According to r2SCAN+rVV10, a free-standing HfO2 slab (parent phase: polar orthorhombic Pca21, orientation: (111), cation layers: 5) (polar axis ∥ c, biaxial strain ε = -3%, 1 × (OH⁻ on the +P face, H⁺ on the −P face) added per 42 Å² surface cell) (remark: not checked against measurements; sensitive to the arrangement of H) has an E_vac(P+ face) − E_vac(P− face) of 0.03 eV.